First-principles data

According to PBE0, V2O5 in Pmmn has a formation energy of -2.38 eV/atom. In the lab, V2O5 (Pmmn) shows a formation enthalpy of -1600 kJ/mol (298 K).
According to DFT (r2SCAN), WTeSe in Pnma has a formation energy of -0.33 eV/atom.
According to r2SCAN+rVV10, SiB3N3H4 in C2 has a formation energy of -0.76 eV/atom.
According to r2SCAN+rVV10, ordered RuSe1.5S0.5 in R-3 has a formation energy of -0.56 eV/atom.
At the DFT (r2SCAN) level, LiMgCd in I4mm shows a formation energy of -0.18 eV/atom.
At the DFT (r2SCAN) level, Sc2PtGa3 in P3m1 shows a formation energy of -0.88 eV/atom.
At the DFT (r2SCAN) level, Li3YSb2 in P-3m1 shows a formation energy of -0.98 eV/atom.
According to r2SCAN+D4, Ga(NH3)I3 in R3 has a formation energy of -0.55 eV/atom. As measured, Ga(NH3)I3 (phase not stated) has a formation enthalpy of -379 kJ/mol (298 K).
According to DFT (r2SCAN), SrIr2S4 in C2/m has a formation energy of -0.98 eV/atom.
According to r2SCAN+rVV10, LuHBr in P4/nmm has a formation energy of -1.10 eV/atom.
At the DFT (r2SCAN) level, Th2PNF2 in P4/nmm shows a formation energy of -2.92 eV/atom.
According to HSE06+D3, Ga3SbSe2Br2 in Imm2 has a formation energy of -0.62 eV/atom.
At the DFT (r2SCAN) level, FeB-type TiSi in Pnma shows a formation energy of -0.80 eV/atom. In the lab, it shows a formation enthalpy of -39.2 kcal/mol (orthorhombic).
At the r2SCAN+U level, Fe4(OH)F7 in P1 shows a formation energy of -2.26 eV/atom.
According to r2SCAN+rVV10, Rb5K7Se6 in Amm2 has a formation energy of -1.24 eV/atom.
At the DFT (r2SCAN) level, ScPO4 in Cmcm shows a formation energy of -3.11 eV/atom.
According to DFT (r2SCAN), MgVN2 in R-3m has a formation energy of -1.18 eV/atom.
According to DFT (r2SCAN), LiBH4 in F-43m has a formation energy of -0.31 eV/atom. Experiment gives LiBH4 (Pnma) a formation enthalpy of -190.8 kJ/mol, or -0.3296 eV/atom (298 K).
According to DFT (r2SCAN), Zr2TiMoSb2 in P-4m2 has a formation energy of -0.60 eV/atom.
At the DFT (r2SCAN) level, Ti4Mo3Zn in Im-3m shows a formation energy of -0.09 eV/atom.
According to HSE06+D3, Sr2NI in R-3m has a formation energy of -1.31 eV/atom.
At the r2SCAN+rVV10 level, 8H-LiBa4Nb3O12 shows a formation energy of -3.21 eV/atom.
According to DFT (r2SCAN), ZrCuSi in I4/mmm has a formation energy of -0.70 eV/atom.
According to r2SCAN+rVV10, Li2GeO3 in Cmc21 has a formation energy of -2.16 eV/atom.
At the r2SCAN+rVV10 level, CsAuI2 in Pnma shows a formation energy of -0.89 eV/atom.
At the DFT (r2SCAN) level, KCaBi in Pnma shows a formation energy of -0.88 eV/atom.
At the DFT (r2SCAN) level, RuIr2Be in P4/mmm shows a formation energy of -0.30 eV/atom.
At the DFT (r2SCAN) level, BaCdIn2Pb in I4mm shows a formation energy of -0.44 eV/atom.
According to r2SCAN+rVV10, SbF3 in C2/c has a formation energy of -2.47 eV/atom. Experimentally, SbF3 (orthorhombic, Ama2) has a formation enthalpy of -915.5 kJ/mol (298 K).
According to DFT (r2SCAN), SrOsSi3 in I4mm has a formation energy of -0.39 eV/atom.
According to r2SCAN+rVV10, CoCu2Be2 in I4/mmm has a formation energy of -0.16 eV/atom.
According to DFT (r2SCAN), PbF3 in R-3 has a formation energy of -2.28 eV/atom.